Computed values

SnCu4Sr2Ge3 (P-4m2), neutral Cu vacancy defect (VCu) (site 2 of 3), pure-element reservoirs, 30-atom supercell
functional: PET-OMat-S (machine-learned potential)
ΔE_f: 0.86 eV